Simulation summary

According to DFT (r2SCAN), m-phase ZrO2 (P21/c) containing gallium at 3.12% and vanadium at 3.12% of all cations (fully relaxed, single Zr30GaVO64 SQS) (remark: not checked against measurements) has a shortest edge length of the pseudo-cubic unit cell of 5.145 Å, a pseudocubic lattice parameter b_pc, with a_pc ≤ b_pc ≤ c_pc of 5.173 Å and a longest pseudocubic lattice constant of 5.360 Å.
At the DFT (LDA) level, m-phase Hf0.5Zr0.5O2 (P21/c) containing magnesium at 3.12% and tantalum at 6.25% of all cations (fully relaxed, single Zr15Hf14Ta2MgO64 SQS) (remark: not checked against measurements) shows a shortest edge length of the pseudo-cubic unit cell of 5.053 Å, a pseudocubic lattice parameter b_pc, with a_pc ≤ b_pc ≤ c_pc of 5.148 Å and a longest pseudocubic lattice constant of 5.219 Å.
According to DFT (LDA), Pca2₁ Hf0.5Zr0.5O2 with 3.12% Sr on cation sites, compensated by vacancies on 1.56% of O sites (on a (001) polar-phase template at -2% epitaxial strain, in its own energetically favored orientation, one Zr16Hf15SrO63 quasirandom configuration) (remark: not checked against measurements) has a shortest edge length of the pseudo-cubic unit cell of 4.903 Å, a pseudocubic lattice parameter b_pc, with a_pc ≤ b_pc ≤ c_pc of 5.103 Å and a longest pseudocubic lattice constant of 5.229 Å.
According to DFT (r2SCAN), Hf0.5Zr0.5O2 in the tetragonal P42/nmc phase with 12.5% yttrium and 6.25% molybdenum substitution on the cation sublattice (fully relaxed, single Hf13Zr13Y4Mo2O64 SQS) (remark: not checked against measurements; the tetragonal cell is distorted, and is tetragonal only on average) has a shortest edge length of the pseudo-cubic unit cell of 5.108 Å, a pseudocubic lattice parameter b_pc, with a_pc ≤ b_pc ≤ c_pc of 5.126 Å and a longest pseudocubic lattice constant of 5.235 Å.
According to DFT-PBEsol, HfO2 in the tetragonal P42/nmc phase with 6.25% calcium and 12.5% tantalum substitution on the cation sublattice (fully relaxed, single Hf26Ta4Ca2O64 SQS) (remark: not checked against measurements; the tetragonal cell is distorted, and is tetragonal only on average) has a shortest edge length of the pseudo-cubic unit cell of 5.054 Å, a pseudocubic lattice parameter b_pc, with a_pc ≤ b_pc ≤ c_pc of 5.078 Å and a longest pseudocubic lattice constant of 5.261 Å.
At the DFT (r2SCAN) level, Ba,W co-doped antipolar orthorhombic Pbca ZrO2 with 3.12% Ba and 3.12% W on the cation sites (fully relaxed, single Zr30BaWO64 SQS) (remark: not checked against measurements) shows a shortest edge length of the pseudo-cubic unit cell of 5.067 Å, a pseudocubic lattice parameter b_pc, with a_pc ≤ b_pc ≤ c_pc of 5.120 Å and a longest pseudocubic lattice constant of 5.283 Å.
At the DFT (LDA) level, antipolar orthorhombic (Pbca) ZrO2 with uncompensated vacancies on 3.12% of the O sites (clamped to the polar phase's (111) plane at 0% biaxial strain, in its own lowest orientation, Zr32O62 cell) (remark: not checked against measurements) shows a shortest edge length of the pseudo-cubic unit cell of 4.998 Å, a pseudocubic lattice parameter b_pc, with a_pc ≤ b_pc ≤ c_pc of 5.008 Å and a longest pseudocubic lattice constant of 5.213 Å.
According to hybrid DFT (HSE06), monoclinic (P21/c) HfO2 with Sr on 3.12% of the cation sites and Mo on 3.12% of the cation sites (stress-free, one quasi-random Hf30SrMoO64 cell) (remark: not checked against measurements) has a shortest edge length of the pseudo-cubic unit cell of 5.142 Å, a pseudocubic lattice parameter b_pc, with a_pc ≤ b_pc ≤ c_pc of 5.185 Å and a longest pseudocubic lattice constant of 5.315 Å.
According to r²SCAN+rVV10, non-polar orthorhombic (Pbcn) HfO2 with Mg on 6.25% of the cation sites and Mo on 6.25% of the cation sites (stress-free, one quasi-random Hf28Mg2Mo2O64 cell) (remark: not checked against measurements) has a shortest edge length of the pseudo-cubic unit cell of 4.877 Å, a pseudocubic lattice parameter b_pc, with a_pc ≤ b_pc ≤ c_pc of 5.183 Å and a longest pseudocubic lattice constant of 5.704 Å.
At the DFT (r2SCAN) level, (Ge,Ti)-codoped Hf0.5Zr0.5O2 in the non-polar Pbcn phase, with Ge on 3.12% and Ti on 3.12% of cation sites (fully relaxed, single Hf15Zr15GeTiO64 SQS) (remark: not checked against measurements) shows a shortest edge length of the pseudo-cubic unit cell of 4.924 Å, a pseudocubic lattice parameter b_pc, with a_pc ≤ b_pc ≤ c_pc of 5.196 Å and a longest pseudocubic lattice constant of 5.695 Å.
According to DFT (LDA), polar orthorhombic (Pca21) Hf0.5Zr0.5O2 with Sr on 6.25% of the cation sites and compensating vacancies on 3.12% of the O sites (clamped to the polar phase's (111) plane at 0% biaxial strain, in its own lowest orientation, one quasi-random Hf15Zr15Sr2O62 cell) (remark: not checked against measurements) has a shortest edge length of the pseudo-cubic unit cell of 5.003 Å, a pseudocubic lattice parameter b_pc, with a_pc ≤ b_pc ≤ c_pc of 5.064 Å and a longest pseudocubic lattice constant of 5.215 Å.
According to hybrid DFT (HSE06), P42/nmc tetragonal Hf0.5Zr0.5O2:(Sc,F), Sc on 3.12% of cation sites, F on 1.56% of anion sites (fully relaxed, single Zr16Hf15ScO63F SQS) (remark: not checked against measurements) has a shortest edge length of the pseudo-cubic unit cell of 5.069 Å, a pseudocubic lattice parameter b_pc, with a_pc ≤ b_pc ≤ c_pc of 5.069 Å and a longest pseudocubic lattice constant of 5.197 Å.